With r²SCAN+rVV10, we obtain for a Pca2_1 Hf<sub>0.5</sub>Zr<sub>0.5</sub>O<sub>2</sub>(111) ferroelectric capacitor with Pt(111) electrodes under short-circuit boundary conditions (6 cation planes thick, ordered alloy, fcc Pt strained to fit the film, abrupt single-domain model, polarization counted from cubic fluorite, with 1/2 O added and 1/2 H added for each outermost cation at its top interface, polarized away from the top interface, at the interface that the polarization points away from) (remark: not checked against measurements; an electrode reconstructed) an areal density of O-H bonds of 4.4 per nm², a shortest length of O-H bonds of 1.00 Å and a mean length of O-H bonds of 1.01 Å. With r²SCAN+rVV10, we obtain for a ferroelectric Pca2_1 HfO<sub>2</sub>(111) film sandwiched between Ru(0001) electrodes under short-circuit conditions (6 cation planes thick, hcp Ru strained to fit the film, abrupt single-domain model, polarization counted from cubic fluorite, with 1/2 O added and 1/2 H added for each outermost cation at its top interface, polarized away from the top interface, at the interface that the polarization points away from) (remark: not checked against measurements) an areal density of O-H bonds of 2.2 per nm², a shortest length of O-H bonds of 1.00 Å and a mean length of O-H bonds of 1.00 Å.